First-principles data

Q: What does BEEF-vdW give for Hf4SnS3Se7 (P3m1) (remark: doubtful: it includes the strain energy of another functional's geometry)?
A: The formation energy is -1.18 eV/atom.

Q: What does DFT (PBEsol) give for Cs2NaCoC6N6 (Fm-3m)?
A: The volume is 19.9 Å³/atom.

Task: estimate the DFT (PBEsol) result for ReFe (Pmma) (remark: without LO-TO splitting).
Answer: highest zone-center phonon 273 cm-1

Task: estimate the DD-RSH-CAM result for Rb2MgBr2Cl2 (I4/mmm) (on the lattice of Cs2MgBr2Cl2).
Answer: theoretical band gap 7.37 eV

Task: estimate the r2SCAN meta-GGA result for CoPtNi2Si4 (I4mm) (+1.2% biaxial strain in the (001) plane).
Answer: lattice constant a 3.704 Å, lattice constant c 14.16 Å, density 8.272 g/cm³, mean distance to the nearest neighbour 2.308 Å, shortest distance from Ni to its first shell of neighbours 2.299 Å and longest distance from Ni to its first shell of neighbours 2.299 Å

Q: What does r2SCAN meta-GGA give for Cd3Zn3Se5Te (P3m1) (-0.8% biaxial strain parallel to (0001)) (remark: doubtful: two programs disagree under PBEsol)?
A: The hole mass (harmonic mean over directions) is 0.308 m_e.

Q: What does DFT (PBEsol) give for Ag5Sn2 (P-1) (-1.6% biaxial strain parallel to (010))?
A: The density of states within about 0.2 eV of the Fermi level is 0.311 states/eV per atom, the energy relative to the unstrained cell is 2.176 meV/atom and the mean in-plane stress, positive in tension is -1.086 GPa.

Task: estimate the DFT (PBEsol) result for Mg4La2AuAg (Pm).
Answer: theoretical band gap 0.00 eV

Task: estimate the rev-vdW-DF2 result for MgSnSSe (P63mc) (cell parameters taken from CdSnSSe).
Answer: median energy of the optical transitions 3.977 eV

Task: estimate the MACE-MPA-0 (machine-learned potential) result for RhPt5Ru4 (P4/mmm).
Answer: shear modulus (Hill average) 138.9 GPa, Young's modulus (Hill average) 359.4 GPa, elastic constant C11 475.4 GPa, elastic constant C12 166.3 GPa, elastic constant C13 227.7 GPa and elastic constant C33 417.9 GPa

Task: estimate the N12 result for SrTiIrAl (F-43m).
Answer: formation energy -0.07 eV/atom

Task: estimate the MACE-MPA-0 (machine-learned potential) result for BaKNiF6 (P312).
Answer: lowest optical phonon at the zone centre (negative if imaginary) -66.86 cm⁻¹

Q: What does DFT (PBEsol) give for SrBeSi (Pnma)?
A: The density of states within about 0.4 eV of the Fermi level is 0.237 states/eV per atom.

Task: estimate the vdW-DF-C09 result for KCu3S2 (R-3m).
Answer: formation energy -0.48 eV/atom

Q: What does PBEsol+U give for Cu2InAlO4 (P2/m) (-0.5% biaxial strain parallel to (100)) (remark: doubtful)?
A: The hole mass (harmonic mean over directions) is 1.287 m_e.

Q: What does r2SCAN+rVV10 give for PbGeAs2 (I-42d) (at 1 GPa) (remark: doubtful: the gap is so narrow that the bands may be crossed or inverted)?
A: The theoretical band gap is 0.03 eV.

Task: estimate the MACE-MPA-0 (machine-learned potential) result for CsIBr (Cm).
Answer: formation energy -1.32 eV/atom

Task: estimate the MS1 result for Sc2BiSe (R3m).
Answer: formation energy -1.14 eV/atom

Q: What does MACE-MPA-0 (machine-learned potential) give for Ba2SnO4 (Fddd)?
A: The shear modulus (Hill average) is 20.31 GPa, the Young's modulus (Hill average) is 54.47 GPa, the Poisson's ratio (Hill average) is 0.341, the longitudinal speed of sound in a polycrystal is 4.038 km/s, the transverse speed of sound in a polycrystal is 1.983 km/s and the elastic Debye temperature is 240.3 K.

Q: What does optB88-vdW give for Sr2Cu2Al (R-3m) (remark: doubtful: it includes the strain energy of another functional's geometry)?
A: The formation energy is -0.21 eV/atom.

Task: estimate the vdW-DF-C09 result for Cs2HfBr5I (I4mm) (+1% biaxial strain in the (110) plane).
Answer: theoretical smallest direct gap 2.741 eV

Experiment gives FeCr2S4 (Fd-3m) a = 9.966 Å (daubreeite, spinel type, 298 K, X-ray diffraction) and a density of 3.81 g/cm³ (daubréelite, measured density, natural mineral).
Q: What does DFT (PBEsol) give for FeCr2S4 (Fd-3m)?
A: The lattice constant a is 9.701 Å, the density is 4.192 g/cm³, the mean distance to the nearest neighbour is 2.260 Å, the shortest distance from Cr to its first shell of neighbours is 2.358 Å and the longest distance from Cr to its first shell of neighbours is 2.358 Å.

When unstrained WO3 (P21/c) is measured, the electron mass is 0.9 m_e (298 K, approximate value).
Q: What does r2SCAN meta-GGA give for alpha-WO3 (P4/ncc) (+1.5% uniaxial strain parallel to [001]) (remark: doubtful)?
A: The electron effective mass is 0.31 m_e.

Q: What does AM05 give for ThRhAs (F-43m)?
A: The onset of strong absorption (10 per μm) is 1.238 eV, the reflectance at 589 nm is 34.51 %, the refractive index at 589 nm is 3.070, the extinction coefficient at 589 nm is 1.478, the refractive index at 193 nm is 1.702 and the extinction coefficient at 193 nm is 2.827.